According to LAK on r²SCAN geometries, an O atom (neighbours Ga at 1.96 Å (which has 5 O), In at 2.08 Å (6 O), In at 2.08 Å (5 O); 2.61 Å from the defect) at an O vacancy holding one H (charge +1; as H on metal; the missing O was bonded to 4 In; nearest metals In at 2.2 Å, In at 2.2 Å, In at 2.4 Å, In at 2.6 Å and In at 3.6 Å) in a-In-Ga-O (cation ratio In:Ga = 2:1) (remark: such values missed their lab check; a learned potential made the glass) has a ¹⁷O quadrupole coupling C_Q (eQV_zz/h) of 4.69 MHz and an EFG asymmetry parameter η of 0.12.
According to r²SCAN, a pair made of hafnium-site tantalum and zirconium-site yttrium in hafnium zirconate (space group Pc) (ordered alloy, ground-state structure in each charge state) (remark: not checked against measurements) has a relaxation volume (charge state -1, electron reservoir at the VBM) of 5.2 Å3 and a relaxation volume at charge -1, Fermi level at the bottom of the conduction band of 3.2 Å3.
At the rev-vdW-DF2 level, CH₂NH* → CH₂* + NH* on Co/Si-terminated CoSi₂(110) shows a breaking C-N bond distance at the TS of 2.09 angstrom, a transition-state imaginary-mode wavenumber with immobile slab atoms, sign dropped of 337 cm-1, a net Bader charge of the adsorbate at the transition state of -1.53 e and an E_ZPE(TS) − E_ZPE(IS) of -0.08 eV.
At the ωB97M-V//ωB97X-D3(BJ) level, the gas-phase dissociation NbPhF4⁺ → NbPhF3 + F⁺ (remark: not checked against measurements) shows a fragmentation energy at 0 K of 13.53 eV.
At the RPBE level, Si dangling bond back-bonded to two Si and one O near the HfO₂/Si(001) interface (0.4 Å into the Si from interface 1, the upper (001) face of Si against HfO2, total charge 0, reaction: Si-H + NH3 → Si-NH2 + H2) (remark: one path at one site in one model; not checked against measurements) shows an IS energy vs. isolated neutral passivated site + NH₃(g) of 1.03 eV and a transition state (TS) energy with the non-interacting neutral passivated defect and NH₃ gas molecule as the reference of 2.33 eV.
According to DD-PBE0 on HSE06 geometries, titanium-site ruthenium in tetragonal strontium titanium oxide (space group I4/mcm) (charge +1, spin 3/2, about C1 symmetry, nucleus: Sr with 12 O at 2.66 to 2.85 Å, 3.4 Å from the atom with the most spin, mean of 3 alike) (remark: some of the distortion may be the host's own; the isotropic part lacks core polarization) has a strontium-87 Fermi-contact hyperfine coupling of -0.56 MHz and a ⁸⁷Sr anisotropic hyperfine coupling b (A∥ = a + 2b) of -0.13 MHz.
At the PBEsol on HSE06 geometries level, a pair made of hafnium-site titanium and hafnium-site yttrium in zircon-type hafnium orthosilicate (charge 0, spin 1/2, about C1 symmetry, nucleus: Ti with 8 O at 1.96 to 2.57 Å, part of the defect, 2.18 Å from the atom with the most spin) (remark: not checked against measurements) shows a ⁴⁷Ti quadrupolar coupling constant of 29.6 MHz.
At the ωB97M-V//ωB97X-D3(BJ) (ωB97X-V for some structures) level, the gas-phase ligand exchange WBr5 + SiH3N(CH3)2 → W(N(CH3)2)Br4 + SiH3Br shows an Eckart tunneling coefficient of the highest-lying transition state at 100 °C of 1, an Eckart tunneling coefficient of the highest-lying transition state at 200 °C of 1, an Eckart tunneling coefficient of the highest-lying transition state at 300 °C of 1 and an Eckart tunneling coefficient of the highest-lying transition state at 400 °C of 1.
At the r²SCAN level, a Zn atom (bonded to 4 O; 2.47 Å from the defect) at an O vacancy with one H 2.5 Å away (charge -1; as H on metal; the missing O was bonded to 1 Ga and 3 Zn; the metals nearest to the vacant site are Ga at 1.6 Å, Zn at 1.6 Å, Zn at 1.7 Å, Zn at 2.5 Å and Ga at 3.2 Å) in amorphous Ga-Zn oxide (Ga:Zn = 1:5) (remark: such values missed their lab check; a learned potential made the glass; metals trap two of the electrons, and in HSE06 such forms are almost never as stable as charge +1) shows a ⁶⁷Zn quadrupole coupling constant (C_Q) of 32.8 MHz and an EFG asymmetry parameter η of 0.64.
According to ωB97X-D3(BJ), the prereaction complex for gas-phase formation of Ti(HCOO)Cl₃ and CH₄ from Ti(CH₃)Cl₃ and HCOOH by protonolysis (singlet spin state) has a distance between the Ti and C atoms whose bond is broken in the reaction of 2.04 angstrom, a Mayer bond order of the Ti–C bond broken in the reaction of 1.19, a distance between the H and O atoms whose bond is broken in the reaction of 0.99 angstrom, a Mayer bond order of the H–O bond broken in the reaction of 0.87, a Ti–O separation for the bond created by the reaction of 2.21 angstrom and a Mayer bond order of the Ti–O bond formed in the reaction of 0.28.
At the RPBE//r²SCAN+rVV10 level, the reaction Al(NH2)2* + F* → AlF(NH2)2(g) at the added Al atom (originally bonded to 5 F) on α-AlF₃(011̄2) + 1 AlF₃ (1.92 nm² surface cell) (remark: not checked against measurements) shows an E_des of the etch product of 2.77 eV.
At the DD-r²SCAN level, a missing oxygen atom in α-quartz germanium oxide (space group P3₁21) (spin-polarized, total moment 0 μB at charge state +2 and 1 μB at charge state +1) (remark: one charge is never the lowest (negative U); an unsure charge correction; such values missed their lab check) shows a ΔE_rel at q = +2, initial geometry q = +1 of 2.36 eV.
At the rev-vdW-DF2//r²SCAN+rVV10 level, the reaction Co* + 2 Cl* + 2 CH3CN(g) → CoCl2(CH3CN)2(g) at the added Co atom (originally bonded to 4 Cl) on CoCl₂(101̄4) + 1 CoCl₂ unit (1.49 nm² surface cell) (remark: not checked against measurements) shows an overall reaction energy, normalized per atom removed of -0.52 eV.
At the HSE06 level, interstitial H (charge 0; as H on metal; nearest metals Zn at 1.7 Å, Zn at 1.8 Å, Zn at 2.9 Å, In at 3.1 Å and Zn at 3.2 Å) in a-In-Zn-O (cation ratio In:Zn = 1:2) (remark: not checked against measurements; a learned potential made the glass) shows an energy of this form relative to the mean of the charge states either side, positive when it is never stable, counting only the hydride at -1 of 2.22 eV.
At the transition-state theory on rev-vdW-DF2//r²SCAN+rVV10 level, the etch step (*Si)GeF3 + HF(g) → *SiH + GeF4(g) (HF breaking the last Ge-Si back bond; once the site has reacted with 2 HF) on (100)-oriented Si₀.₅Ge₀.₅ with a 2×1 surface whose dimer atoms each carry one H (Ge site with initial Ge-F bond lengths of 1.73, 1.75 and 1.75 Å and Ge-Si of 2.39 Å, cleavage of the 2.39 Å bond, 1.22 nm² surface cell) (remark: r2SCAN+rVV10 missed its lab check on barriers; one random arrangement of the alloy) shows a log₁₀[r(1 Torr, 25 °C)/s⁻¹] for reaction from the gas phase (r per free site) of -23.4, a log₁₀[r(1 Torr, 250 °C)/s⁻¹] for reaction from the gas phase (r per free site) of -12.2, a log₁₀[r(1 Torr, 600 °C)/s⁻¹] for reaction from the gas phase (r per free site) of -6.1, a log10 k (k in s⁻¹, reaction from the adsorbed state, 25 °C) of -20.0, a log10 k (k in s⁻¹, reaction from the adsorbed state, 250 °C) of -6.2 and a log10 k (k in s⁻¹, reaction from the adsorbed state, 600 °C) of 1.2.
According to ωB97M-V/SMD//B3LYP-D4 with no outer waters, the aqueous equilibrium [Ce(H2O)8]³⁺ + C2H4NO2⁻ ⇌ [Ce(C2H4NO2)(H2O)6]²⁺ + 2 H2O (ligand, in any protonation state: acetohydroxamate) (remark: this method missed its lab check; the method's mean absolute error on like measurements is 9.3 log units) has a decadic logarithm of the complexation constant at 25 °C of 15.4 and a standard molar Gibbs energy of reaction at 25 °C of -87.9 kJ mol⁻¹.